phonons alone in r2SCAN, at 300 K run on Zr₂BeB₃ in No. 191, spin-orbit: if heavy finished: phonon-limited electrical resistivity at 300 K = 11.40 μΩ-cm, r2SCAN electron mean free path at 300 K, including any spin-orbit correction = 13.5 nm
phonons alone in PBEsol, with the spins held in order, at 300 K run on Co₂Ni in No. 139 finished: phonon-limited electrical resistivity at 300 K = 2.13 μΩ-cm, electron mean free path due to electron-phonon scattering at 300 K = 66.6 nm